{"compound": "hafnium germanide (Hf2Ge)", "space_group": "#140", "system": "hafnium-site niobium (NbHf), 1/16 substitution", "method": "r²SCAN", "electronic DOS in a window of about ±0.4 eV centered on the Fermi energy [states/eV per atom]": 0.376}
{"compound": "strontium iridium silicide (SrIrSi)", "space_group": "#198", "method": "PET-MAD-S 1.6 (machine-learned potential)", "ΔE_f [eV atom⁻¹]": -0.87}
{"compound": "yttrium nickel germanide (YNiGe2)", "space_group": "#63", "system": "(001) surface plane, 4.1 Å thick film", "method": "HSE06", "calculated bandgap [eV]": 0.00}
{"compound": "IrAl6Si2", "space_group": "P31m", "system": "neutral Ir-on-Al antisite (4-fold site), 27-atom cell, from the pure elements", "method": "LAK", "remark": "doubtful: it includes the strain energy of another functional's geometry", "formation energy [eV]": -0.74}